formula  symmetry  system  functional  remark  result
P-4m2 Si3Ge doped with 1.5×10²¹ cm⁻³ Ga (4.17% of the Si sites)  -  ordered alloy, periodic array of neutral dopants, site beside 2 Si and 2 Ge, at the undoped r2SCAN lattice, site symmetry mm2, no spin-orbit coupling  TASK on r2SCAN geometries  the same calculation in HSE06 missed its lab check; another form is close in energy, and other methods may prefer it  m*_opt (holes) 0.340 m_e; Drude plasma frequency 2.47 eV
the gas-phase dissociative ionization e⁻ + RuOCl4 → RuOCl3⁺ + Cl + 2 e⁻  -  -  r2SCAN-D4//ωB97X-D3(BJ)  not checked against measurements  thermochemical threshold at 0 K 11.08 eV
CrB-type ScSi  Cmcm  -  DFT (r2SCAN)  not checked against measurements  product of bulk resistivity and electron mean free path for current along a, with constant mean free path 41.7 ×10⁻¹⁶ Ω m²; (ρ₀λ)_b, constant mean free path 29.8 ×10⁻¹⁶ Ω m²; (ρ₀λ)_c, constant mean free path 7.00 ×10⁻¹⁶ Ω m²; (ρ₀λ)_avg, average over transport directions, constant mean free path 15.0 ×10⁻¹⁶ Ω m²
zirconium silicon telluride  No. 129  after r2SCAN structural relaxation  LAK  without dispersion, so weakly bound layers or chains may lie too far apart  Sharvin conductance per unit area through the (001) plane 0.0729 ×10¹⁵ S/m²; Sharvin conductance per unit area through the (100) plane 0.325 ×10¹⁵ S/m²; Sharvin conductance per unit area through the (110) plane 0.305 ×10¹⁵ S/m²; Sharvin conductance per unit area through the (101) plane 0.308 ×10¹⁵ S/m²; Sharvin conductance per unit area through the (111) plane 0.296 ×10¹⁵ S/m²